DFT results

MnSO3·3H2O (space group P21/c) was studied in r²SCAN+U+rVV10, where its mean Bader charge (Mn) equals 1.61 e, its mean Bader charge (H) equals 0.64 e, its mean Bader charge (S) equals 2.60 e and its mean Bader charge (O) equals -1.34 e.
AuSnAsTe3 (space group P21/m) was studied in r²SCAN+rVV10 shifted to the HSE06 gap, where its refractive index at long wavelengths equals 5.52, its electronic permittivity equals 30.5, its refractive index at 589 nm equals 4.41, its birefringence at long wavelengths equals 1.497, its birefringence at 589 nm equals 0.964 and its onset of direct absorption at 1 per μm equals 1.04 eV.
YLaC (space group Pmmn) was studied in r²SCAN+rVV10, where its nearest neighbours (Y–C) equals 2.51 Å and its nearest neighbours (La–C) equals 2.53 Å.
Within r²SCAN+rVV10, PbTlKSe$_{2}$ (space group C2/m) is found to have an electrons per atom (filled shells, K 3p) of 6.0, a band centre from the valence band top (filled shells, K 3p) of -14.31 eV, an electrons per atom (filled shells, Tl 6s) of 1.8, a band centre from the valence band top (filled shells, Tl 6s) of -5.24 eV, an electrons per atom (filled shells, Tl 6p) of 1.1 and an electrons per atom (filled shells, Pb 6s) of 1.9.
CrVSe5 (space group P21/m) was studied in r²SCAN+rVV10, where its formation energy equals -0.64 eV/atom.
Within r²SCAN, PdCa$_{2}$Ge$_{3}$ (space group Fmmm) is found to have an absorption of a small sphere in water (400 to 700 nm) of 13 μm²/μm³ and an absorption of a small sphere in water (700 to 1350 nm) of 8.4 μm²/μm³.
Within HSE06, Cu$_{3}$Pb$_{2}$B$_{4}$O$_{11}$ (space group P2/c) is found to have a calculated least direct gap of 3.99 eV and a calculated band gap with spin-orbit coupling of 3.91 eV.
C$_{11}$H$_{7}$ClFN$_{3}$O (space group P$\bar{1}$) was studied in r²SCAN+rVV10, where its electrons per atom (filled shells, N 2p) equals 3.3, its band centre from the valence band top (filled shells, N 2p) equals -4.47 eV, its electrons per atom (filled shells, Cl 3p) equals 5.1, its band centre from the valence band top (filled shells, Cl 3p) equals -3.35 eV, its electrons per atom (filled shells, F 2p) equals 5.2 and its band centre from the valence band top (filled shells, F 2p) equals -5.90 eV.